formula  case  theory  remark  result
free-standing (001) slab of polar orthorhombic (Pca21) HfO<sub>2</sub> with 4 cation layers  polar c axis, 1 O²⁻ moved from the negative face to the positive face per 1×2 surface supercell of 52 Å²  r2SCAN+rVV10  not checked against measurements; it may have no barrier to the lower form; only metastable  spacing between cation layers 1 and 2 (counted from the polarization's positive face) 2.423 Å; spacing between cation layers 2 and 3 (counted from the polarization's positive face) 2.505 Å; spacing between cation layers 3 and 4 (counted from the polarization's positive face) 2.441 Å
free-standing Hf<sub>0.5</sub>Zr<sub>0.5</sub>O<sub>2</sub> slab (parent phase: monoclinic P21/c, orientation: (-111), cation layers: 6)  Hf planes alternating with Zr planes, H<sub>2</sub>O coverage: 2 per 44 Å² cell on each face  r2SCAN+rVV10  not checked against measurements; sensitive to the arrangement of H  spacing between cation layers 1 and 2 (counted from the face with the higher vacuum level) 3.153 Å; spacing between cation layers 2 and 3 (counted from the face with the higher vacuum level) 3.158 Å; spacing between cation layers 3 and 4 (counted from the face with the higher vacuum level) 3.156 Å; spacing between cation layers 4 and 5 (counted from the face with the higher vacuum level) 3.157 Å; spacing between cation layers 5 and 6 (counted from the face with the higher vacuum level) 3.152 Å